Calculated properties

* barium gold copper germanide (BaAuCuGe2) in I-4m2: PET-OMat-S (machine-learned potential) incompressibility 63 GPa
* V-Mn-Ir-Ni compound VMnIrNi in Pmmm, +2% [100] uniaxial strain, lateral dimensions fixed: WC (remark: doubtful) net magnetic moment μ 0.47 μB per atom